Zr$_{2}$Mo$_{2}$C$_{3}$ (C2/m, no. 12) by r2SCAN => mean Bader basin volume (Zr) 12.7 Å³, mean Bader basin volume (Mo) 15.6 Å³, mean Bader basin volume (C) 11.8 Å³
Y$_{2}$ScPtGa$_{3}$Ge$_{2}$ (Amm2, no. 38) by r2SCAN => mean Bader basin volume (Y) 15.6 Å³, mean Bader basin volume (Sc) 12.0 Å³, mean Bader basin volume (Pt) 24.9 Å³, mean Bader basin volume (Ga) 17.4 Å³, mean Bader basin volume (Ge) 25.9 Å³
SrCa2SiO (P4/mmm) by r2SCAN => mean Bader basin volume (Sr) 18.7 Å³, mean Bader basin volume (Ca) 14.7 Å³, mean Bader basin volume (Si) 48.2 Å³, mean Bader basin volume (O) 15.4 Å³
C9H12ClCuN5O6 (P-1) by r2SCAN+rVV10 => mean Bader basin volume (Cu) 9.6 Å³, mean Bader basin volume (C) 10.0 Å³, mean Bader basin volume (O) 16.2 Å³, mean Bader basin volume (N) 11.0 Å³, mean Bader basin volume (H) 4.2 Å³, mean Bader basin volume (Cl) 29.8 Å³
KNaLaTaO$_{5}$ (P4/nmm, no. 129) by r2SCAN => mean Bader basin volume (K) 20.3 Å³, mean Bader basin volume (Na) 8.3 Å³, mean Bader basin volume (La) 17.9 Å³, mean Bader basin volume (Ta) 10.6 Å³, mean Bader basin volume (O) 16.4 Å³
CsK$_{2}$(CO$_{3}$)$_{2}$ (C2/m, no. 12) by r2SCAN => mean Bader basin volume (Cs) 37.6 Å³, mean Bader basin volume (K) 20.0 Å³, mean Bader basin volume (C) 3.2 Å³, mean Bader basin volume (O) 17.9 Å³
Ni$_{2}$Rh$_{3}$O$_{8}$ (C2/m, no. 12) by r2SCAN+U => mean Bader basin volume (Ni) 9.7 Å³, mean Bader basin volume (Rh) 10.9 Å³, mean Bader basin volume (O) 11.2 Å³
Ba$_{2}$AuSi$_{2}$ (C2/m, no. 12) by r2SCAN => mean Bader basin volume (Ba) 28.7 Å³, mean Bader basin volume (Au) 30.3 Å³, mean Bader basin volume (Si) 28.4 Å³